Computed values

Calculations on a (110)-oriented ordered Na0.5Li0.5VO3 surface in C2/c with r²SCAN yield a surface energy γ of 0.4 J/m2.